DFT results

InSbSeTe2 (R3m), freestanding sheet, 2L by r²SCAN (remark: doubtful) -> ionization energy 4.39 eV